Simulation summary

Formula & Case & Functional & Remark & Rice-Wang change in work of separation per solute atom, solute on the Rh fracture surface (negative if embrittling) [eV] \\
\hline
interfacial Ni in coherently matched Rh(111)/Ru(0001) & A = 0.75 nm² per solute, coincidence lattice of 1:1 surface meshes, azimuthal rotation 0°, Ru strained by -0.6% and -0.6% & RPBE & the same calculation in r2SCAN missed its lab check; an idealized interface, with no sites tried inside the Ru; the conductor would break within itself first & -0.06 \\